Calculated properties

crystal & symmetry & system & method & remark & result \\
\hline
monoclinic ZrO2 & P21/c & vanadium (V, which isn't a vacancy) on Zr's site, charge 0, spin 1/2, about C1 symmetry, nucleus: O with 1 V at 1.76 Å and 2 Zr at 2.27 to 2.28 Å, 1.76 Å from the atom with the most spin & PBEsol on HSE06 geometries & - & isotropic ¹⁷O hyperfine coupling a 4.96 MHz; axial ¹⁷O hyperfine coupling b (A∥ = a + 2b) 3.15 MHz; quadrupole coupling eQVzz/h of ¹⁷O -1.26 MHz; net spin on the atom (in its Voronoi cell) -0.033 electrons \\
α-aluminium oxide & R$\bar{3}$c & lanthanum–vacancy complex (La$_{Al}$–V$_{O}$), charge +1, spin 1/2, about C1 symmetry, nucleus: O with 4 Al at 1.87 to 1.98 Å, 3.3 Å from the atom with the most spin & r2SCAN on HSE06 geometries & in a test radical the isotropic part was over 25% off the all-electron value & isotropic ¹⁷O hyperfine coupling a -42.3 MHz; axial ¹⁷O hyperfine coupling b (A∥ = a + 2b) -6.75 MHz \\